Computed values

At the r²SCAN+rVV10 level, the etch step (*O)SiF3 + HF(g) → *OH + SiF4(g) (HF breaking the last Si-O back bond; once the site has reacted with 2 HF) on α-cristobalite SiO2(101) with 4.9 × 10¹⁴ NH2 cm⁻² (1.63 nm² slab model) (remark: the surface is metastable, as it has a lower form) shows a Si-F distance at the transition state (a bond that the reaction forms) of 1.66 Å, a O-H distance at the transition state (a bond that the reaction forms) of 1.32 Å, a scissile F–H bond length in the transition structure of 2.19 angstrom, a scissile Si–O bond length in the transition structure of 1.74 angstrom and a lower limit for the imaginary reaction-coordinate frequency of the activated complex of 840 cm-1.